1. splitting of CHCHCCCHCHCCH* into co-products CHCCHCHCC* and C2H2* on the (100) face of rhodium: r2SCAN+rVV10//rev-vdW-DF2 (remark: not checked against measurements) reaction energy with each species adsorbed separately -0.67 eV
2. amorphous Ta2O5 with a surface OH concentration of 4.7 per nm², reaction O-H* + O-Zr(NEtMe)3* → (O)2Zr(NEtMe)2* + HNEtMe (later ligand exchange; following O-H* + Zr(NEtMe)4 → O-Zr(NEtMe)3* + HNEtMe; the grafted Zr is bonded to one O and one OH of the surface), 1.27 nm² surface cell: r2SCAN+rVV10 (remark: not checked against measurements; may be largely strain; one patch of a glass that a learned potential made) energy change of reaction, final state = separated products -0.02 eV, reaction energy to the adsorbed products, before desorption -1.16 eV, desorption energy of the gaseous product 1.14 eV
3. the reaction Hf(NH2)CpCl3* → Hf(HCl)Cp(NH)Cl2* on Hf/N-terminated HfN(100): rev-vdW-DF2 (remark: this method puts whole depositions too far uphill; an adsorbate's ring lies on the surface, and has nearly left its metal) reaction energy with each species adsorbed separately 1.73 eV
4. (0001) LaF3, ligand transfer F* + B(OCH3)3 → OCH3* + BF(OCH3)2, which hands OCH3 to a top La atom (originally bonded to 9 F), 1.33 nm² surface cell: ωB97M-V//r2SCAN+rVV10 (remark: not checked against measurements; other bonds change too) ΔE_rxn (separated reactants → separated products) 0.42 eV, product desorption energy 1.23 eV
5. loss of the CH3N(CH3)CH2CHN(CH3)CH3 ligand from Ni(CH3N(CH3)CH2CHN(CH3)CH3)* to the Ni(111) surface, leaving Ni*: r2SCAN+rVV10//rev-vdW-DF2 (remark: this method puts whole depositions too far uphill) reaction energy with each species adsorbed separately 0.01 eV
6. the reaction CCHC* → CHC* + C* on Si-terminated HfSi(210) (axes b < c < a): r2SCAN+rVV10//rev-vdW-DF2 (remark: not checked against measurements; the surface itself rearranges) reaction energy with each species adsorbed separately 0.92 eV
7. reaction Al(iPr-amd)(C2H5)2* → Al(iPr-amd)(C2H5)* + C2H5* on Al-terminated NiAl(100), iPr-amd: N,N'-diisopropylacetamidinate: optB88-vdW//rev-vdW-DF2 (remark: this method puts whole depositions too far uphill; a bond is so stretched that an adsorbate may be little more than its pieces) reaction energy with each species adsorbed separately -1.05 eV
8. reaction Rh(CH2CHCH2)(CO)* → Rh(CH2CHCH2)* + CO* on Si-terminated MnP-type RhSi(011) (axes b < a < c) precovered with 6.3 Cl per nm², surface cell area 1.58 nm²: optB88-vdW//rev-vdW-DF2 (remark: this method puts whole depositions too far uphill) reaction energy with each species adsorbed separately -0.16 eV
9. bond-breaking step that turns adsorbed CH3NHCH into adsorbed CH3NHC plus hydrogen adatom on Co/Si-terminated CoSi2(110): rev-vdW-DF2 (remark: not checked against measurements) reaction energy with each species adsorbed separately 0.45 eV
10. amorphous Si2N2O with NH2, OH and NH surface densities of 1.7, 3.4 and 3.4 nm⁻², respectively, etch step (*NH)(*O)SiF2 + HF(g) → (*NH)SiF3 + *OH (HF breaking the Si-O back bond, with a neighbouring group of the surface as the proton's relay; once the site has reacted with 1 HF), reacting Si with initial Si–F 1.58, 1.60 Å, Si–O 1.62 Å and Si–N 1.68 Å, 1.62 Å bond cleaved, 1.18 nm² supercell: RPBE//r2SCAN+rVV10 (remark: not checked against measurements; its edge-sharing tetrahedra may be unusually reactive; one patch of a glass that a learned potential made; one site of one small amorphous model; the surface is metastable, as it has a lower form) ΔE (separated reactants → product) 0.14 eV
11. dissociation of adsorbed Pt(cyclo[CCHCHCHCH])(CH3)3 into Pt(CH3)3* and cyclo[CCHCHCHCH]* on Pt(111): RPBE//rev-vdW-DF2 (remark: this method puts whole depositions too far uphill; an adsorbate's ring lies on the surface, and has nearly left its metal; a pose with a barely broken bond is lower) reaction energy with each species adsorbed separately -0.24 eV
12. Si(110) with one H bonded to every outermost Si atom, etch step (*Si)(*SiH)2Si(OH) + OH(g) → Si-O-Si, with the radical bridging the two atoms whose bond has parted (OH• breaking the Si-Si chain bond), 1.25 nm² surface cell: rev-vdW-DF2//r2SCAN+rVV10 (remark: not checked against measurements) ΔE_rxn (separated reactants → product) -2.18 eV
13. reaction Ti(CH3CH(CH3)O)4* → Ti(CH3CH(CH3)O)3* + CH3CH(CH3)O* on Si-terminated C54-TiSi2(111): RPBE//rev-vdW-DF2 (remark: this method puts whole depositions too far uphill) reaction energy with each species adsorbed separately -0.18 eV
14. dissociation of adsorbed HF into adsorbed F and H on Si-terminated ZrSi2(021), lattice axes ordered c < a < b: RPBE//rev-vdW-DF2 (remark: not checked against measurements) reaction energy with each species adsorbed separately -1.47 eV
15. amorphous La2Si2O7, reaction Si-O + H2S → Si-SH + H-O of one molecule with one Si-O bond, at one 1.66 Å bond picked as typical, with the attacked Si bonded to 4 O, and the leaving O to 2 Si at an angle of 118° to the bond: r2SCAN+rVV10 (remark: this method missed its lab check on reaction energies; a learned potential made the glass; other bonds change too; the search is unsure in glasses with a metal) reaction energy relative to the gas-phase molecule and the pristine glass (negative = exothermic) 1.72 eV
16. bare Ta(110) facet, reaction SiH2Cl2 → SiH2Cl* + Cl* (dissociative adsorption), 1.23 nm² surface cell: RPBE//r2SCAN+rVV10 (remark: not checked against measurements) energy of reaction from isolated reactants to product, at the best site identified -2.65 eV
17. hydrogen transfer from adsorbed CH3CHCHC to the Si-terminated (10-11) surface of hexagonal MoSi2 to form adsorbed CH2CHCHC: RPBE//rev-vdW-DF2 (remark: not checked against measurements) reaction energy with each species adsorbed separately 0.09 eV
18. elementary step AlH2I* → AlH2* + I* on D0₂₃-type ZrAl3(110) with Al termination: RPBE//rev-vdW-DF2 (remark: this method puts whole depositions too far uphill) reaction energy with each species adsorbed separately 0.06 eV
19. otherwise clean InN(10-10), reaction SiH3* → SiH2* + H* (decomposition of an adsorbed fragment; the group's H moves to a surface N atom that is two bonds from its site, and its Si atom bonds to a surface In atom that is three or more bonds from its site) at two bonded surface atoms (In-H and N-SiH3), 1.61 nm² cell: rev-vdW-DF2//r2SCAN+rVV10 (remark: not checked against measurements; other bonds change too; the product isn't quite the equation's) reaction energy, E(products) − E(reactants) 0.23 eV
20. reaction dmap* → CH3N(CH2)CH2CH(CH3)O* + H* on Al/Cu-terminated θ-CuAl2(101), dmap: 1-dimethylamino-2-propoxide: r2SCAN+rVV10//rev-vdW-DF2 (remark: not checked against measurements; the surface itself rearranges) reaction energy with each species adsorbed separately 0.41 eV
21. ring opening of adsorbed cyclo[CCCH2CHCCCHCH] to CCH2CHCCCHCHC* on Ir(100): RPBE//rev-vdW-DF2 (remark: not checked against measurements) reaction energy with each species adsorbed separately -0.77 eV
22. SiH4* dissociation to SiH3* + H* on the (10-12) face of Si-terminated NbSi2 carrying 3.9 N(CH3)2 per nm², surface cell area 1.53 nm²: r2SCAN+rVV10//rev-vdW-DF2 (remark: not checked against measurements; the layer rearranges into a higher form than its reference, and a lower one may exist; it may split as it lands) reaction energy with each species adsorbed separately -0.65 eV
23. the reaction CHCHCCHCCHCH* → CHCHCCHC* + C2H2* on Al/Cu-terminated η2-CuAl(001) (axes b < c < a): r2SCAN+rVV10//rev-vdW-DF2 (remark: not checked against measurements) reaction energy with each species adsorbed separately 1.12 eV
24. the reaction SiHCH3* → CH3* + SiH* on Ni/Si-terminated NiSi(010) (axes b < a < c): rev-vdW-DF2 (remark: not checked against measurements) reaction energy with each species adsorbed separately -0.06 eV